First-principles data

Crystal, Symmetry, Case, Functional, Remark, Result
PtTe2, No. 58, -, WC, -, density of states within about 0.2 eV of the Fermi level 0.662 states/eV per atom
HfAu, No. 129, on the lattice of TaAu, PBEsol, -, density of states within about 0.2 eV of the Fermi level 0.612 states/eV per atom
Cu2Te2S, No. 12, +3% biaxial strain in the (001) plane, optB86b-vdW, -, density of states within about 0.2 eV of the Fermi level 0.458 states/eV per atom
Pr2Zn2Al4SiGe, No. 38, -, PBEsol+SOC, -, "density of states within about 0.2 eV of the Fermi level 1.597 states/eV per atom; largest spin moment on one atom 1.978 μB; largest orbital moment on one atom, in size 1.592 μB"
HfTaNb2Ge2, I4mm, -, OFR2, -, density of states within about 0.2 eV of the Fermi level 0.374 states/eV per atom
TiCuZnIn, No. 47, -, PBEsol, -, density of states within about 0.2 eV of the Fermi level 0.794 states/eV per atom; mean Fermi velocity 3.314 10⁵ m/s; shear modulus (Hill average) 51.71 GPa; Young's modulus (Hill average) 135.0 GPa; Poisson's ratio (Hill average) 0.305; longitudinal speed of sound in a polycrystal 4.875 km/s
Mo2SnS6, No. 164, -, mBEEF, -, density of states within about 0.2 eV of the Fermi level 0.274 states/eV per atom
LaIr3Pt2, No. 191, -, PBEsol+U, -, density of states within about 0.2 eV of the Fermi level 0.825 states/eV per atom
Ta2W2Cu, C2/m, on the lattice of Ta2W2Mo, r²SCAN, -, density of states within about 0.2 eV of the Fermi level 0.882 states/eV per atom
PtZr2S3Te3, Cm, -, LDA, -, density of states within about 0.2 eV of the Fermi level 0.198 states/eV per atom
Hf2MnAu, No. 123, -, HSE12s, -, density of states within about 0.2 eV of the Fermi level 0.509 states/eV per atom; mean Fermi velocity 4.264 10⁵ m/s; shear modulus (Hill average) 74.97 GPa; Young's modulus (Hill average) 194.2 GPa; elastic constant C11 243.1 GPa; elastic constant C12 101.0 GPa
TiIrCu, Cmcm, at 7.5 GPa, HSEsol, -, density of states within about 0.2 eV of the Fermi level 0.177 states/eV per atom
AlTlBi2, I-42d, -, HSE03, -, density of states within about 0.2 eV of the Fermi level 0.057 states/eV per atom
BaCdAl, I4/mmm, on the lattice of BaMgAl, r2SCAN+SOC, -, density of states within about 0.2 eV of the Fermi level 0.608 states/eV per atom
Ca2Cu, No. 139, -, SCAN, doubtful, density of states within about 0.2 eV of the Fermi level 0.856 states/eV per atom
RuCd2, No. 123, on the lattice of RuIn2, r²SCAN, "doubtful: the cells may be in different spin or electronic states, so their differences needn't come from the stated change", density of states within about 0.2 eV of the Fermi level 0.815 states/eV per atom; mean Fermi velocity 4.121 10⁵ m/s
MgScTa, No. 156, -, PBEsol, -, density of states within about 0.2 eV of the Fermi level 0.638 states/eV per atom; mean Fermi velocity 2.877 10⁵ m/s; shear modulus (Hill average) 38.77 GPa; Young's modulus (Hill average) 100.6 GPa; elastic constant C11 155.6 GPa; elastic constant C12 66.43 GPa
MgLaPt2Al2, No. 164, -, HSE06, -, density of states within about 0.2 eV of the Fermi level 0.441 states/eV per atom
Mg4YSc3Ir2, Amm2, -, HSE06, -, density of states within about 0.2 eV of the Fermi level 0.309 states/eV per atom
C54 TiGe2, -, +1% biaxial strain in the (001) plane, LDA, -, "density of states within about 0.2 eV of the Fermi level 0.341 states/eV per atom; energy relative to the unstrained cell 2.166 meV/atom; mean in-plane stress, positive in tension 2.409 GPa"
Sc2RhPd, No. 225, -, SG4, -, "density of states within about 0.2 eV of the Fermi level 0.557 states/eV per atom; mean Fermi velocity 5.923 10⁵ m/s; Drude plasma energy (mean over directions) 5.714 eV; resistivity times mean free path, ρλ (mean over directions) 9.581 10⁻¹⁶ Ω m²"
Co3Ag2Ru3, P3m1, on the lattice of Co3Ag2Cu3, LDA, doubtful, density of states within about 0.2 eV of the Fermi level 1.090 states/eV per atom; spin polarisation near the Fermi level -10.42 %; largest spin moment on one atom 1.322 μB
HfPtAu2, P4/mmm, -, r²SCAN, -, density of states within about 0.2 eV of the Fermi level 0.878 states/eV per atom; mean Fermi velocity 3.405 10⁵ m/s
Pd3AuInSn, P3m1, -, PBEsol, -, "density of states within about 0.2 eV of the Fermi level 0.406 states/eV per atom; Drude plasma energy (mean over directions) 6.718 eV; Drude plasma energy (in the basal plane) 7.052 eV; Drude plasma energy (along c) 5.993 eV; resistivity times mean free path, ρλ (mean over directions) 9.413 10⁻¹⁶ Ω m²; resistivity times mean free path, ρλ (in the basal plane) 8.824 10⁻¹⁶ Ω m²"
FeCoNi2, No. 123, -2% biaxial strain in the (001) plane, LDA, -, "density of states within about 0.2 eV of the Fermi level 0.779 states/eV per atom; mean Fermi velocity 3.244 10⁵ m/s; spin polarisation near the Fermi level -28.22 %; largest spin moment on one atom 2.459 μB; energy relative to the unstrained cell 10.64 meV/atom; mean in-plane stress, positive in tension -8.603 GPa"
WMoIrCu, No. 47, -, LDA, -, density of states within about 0.2 eV of the Fermi level 0.866 states/eV per atom; mean Fermi velocity 3.980 10⁵ m/s
Au2SnSTe2, No. 156, -, HSE06, -, density of states within about 0.2 eV of the Fermi level 0.438 states/eV per atom
Ti2V3CN4, P-6m2, on the lattice of Ti2Nb3CN4, HSE06, -, density of states within about 0.2 eV of the Fermi level 0.267 states/eV per atom; spin polarisation near the Fermi level 40.06 %; largest spin moment on one atom 0.469 μB
MoGeO2, No. 12, -3% biaxial strain in the (010) plane, TPSS, -, density of states within about 0.2 eV of the Fermi level 0.341 states/eV per atom; mean Fermi velocity 6.153 10⁵ m/s
NbPt3, No. 221, +1% biaxial strain in the (001) plane, PBEsol, -, "density of states within about 0.2 eV of the Fermi level 1.351 states/eV per atom; mean Fermi velocity 2.374 10⁵ m/s; energy relative to the unstrained cell 3.085 meV/atom; mean in-plane stress, positive in tension 3.143 GPa"
Ti4Ru, I4/m, -, vdW-DF-cx, -, density of states within about 0.2 eV of the Fermi level 1.328 states/eV per atom
TaW2CN2, No. 8, -, r²SCAN, -, "density of states within about 0.2 eV of the Fermi level 0.304 states/eV per atom; Drude plasma energy (mean over directions) 4.520 eV; resistivity times mean free path, ρλ (mean over directions) 12.64 10⁻¹⁶ Ω m²"